additional C atom in a-W$_{64}$B$_{20}$N$_{16}$, in a single cell, at the most stable site, nearest W atoms at 2.12, 2.12, 2.13, 2.13, 2.21, 2.21 Å, bare DFT energy without ZPE by r²SCAN (remark: not checked against measurements; a cell of the glass isn't fully settled; a learned potential made the glass) → heat of solution per atom at the most favorable site, relative to diamond -0.27 eV
an extra He atom in amorphous MoN, in one cell, at the most stable site, with nearby atoms N 2.13, N 2.22, N 2.23, Mo 2.28, N 2.28, Mo 2.68, Mo 2.73, Mo 2.85, Mo 2.88 Å away, without zero-point energy by RPBE on rescaled r2SCAN geometries (remark: not checked against measurements; a learned potential made the glass) → solution energy at the most stable site per atom, from He gas 1.33 eV
additional C atom in a-Ru$_{80}$P$_{20}$, in a single cell, at the most stable site, nearest Ru atoms at 2.06, 2.07, 2.07, 2.11, 2.19, 2.20 Å, bare DFT energy without ZPE by RPBE on rescaled r2SCAN geometries (remark: not checked against measurements; a learned potential made the glass) → heat of solution per atom at the most favorable site, relative to diamond 0.35 eV
an extra H atom in amorphous TaC, in one cell, at the most stable site, with nearby atoms Ta 1.97, Ta 2.02, Ta 2.03 Å away, without zero-point energy by r²SCAN (remark: not checked against measurements; a learned potential made the glass) → solution energy per atom at the most stable site relative to H$_{2}$ gas -0.37 eV